Calculated properties

At the r²SCAN level, TaWS3Se in No. 156 (remark: doubtful) shows a density of states within about 0.4 eV of the Fermi level of 0.334 states/eV per atom. According to PBEsol, Sn substituting for Sb (4-fold site) in Ni2AuAlSb2 in R3m (1 in 8) has a density of states within about 0.4 eV of the Fermi level of 0.410 states/eV per atom. According to WC, Sc2AgTiN4 in No. 187 has a density of states within about 0.4 eV of the Fermi level of 0.209 states/eV per atom. At the r²SCAN level, a neutral Ta vacancy defect (site 1 of 3) in Ta3Al5 in No. 123 (32-atom cell) shows a density of states within about 0.4 eV of the Fermi level of 0.460 states/eV per atom. At the LDA level, W3VS4Se4 in No. 187 shows a density of states within about 0.4 eV of the Fermi level of 0.242 states/eV per atom, a largest spin moment on one atom of 0.000 μB and a spin polarisation near the Fermi level of -4.49 %. At the r²SCAN level, neutral H in an interstitial position in TaNb3N4 in No. 187 (24-atom cell) shows a density of states within about 0.4 eV of the Fermi level of 0.086 states/eV per atom. According to PBE, a neutral Al vacancy defect (next to 8 Al, 2 Nb and 2 Ta) in TaNbAl6 in No. 123 (32-atom cell) has a density of states within about 0.4 eV of the Fermi level of 0.322 states/eV per atom. At the PBEsol level, a neutral Zn vacancy defect in C15 ZrZn2 (24-atom cell) (remark: doubtful) shows a density of states within about 0.4 eV of the Fermi level of 0.978 states/eV per atom. According to LDA, a neutral N vacancy defect in rock-salt TiN in No. 225 (54-atom cell) has a density of states within about 0.4 eV of the Fermi level of 0.409 states/eV per atom. At the LDA level, an Ag dopant on a Pd site in PdNi3 in No. 123 (25% Ag) shows a density of states within about 0.4 eV of the Fermi level of 1.592 states/eV per atom, a net spin moment of the cell of 8.293 μB and a largest spin moment on one atom of 0.683 μB. According to PBE, Pd5Pt3Ge4Si4 in No. 8 has a density of states within about 0.4 eV of the Fermi level of 0.285 states/eV per atom and an energy of mixing from Pd2GeSi and Pt2GeSi in the Pmn21 structure of -15.39 meV/atom. At the PBEsol level, the (11-20) surface of α-NiS in P63/mmc (3.4 Å film) shows a density of states within about 0.4 eV of the Fermi level of 1.040 states/eV per atom.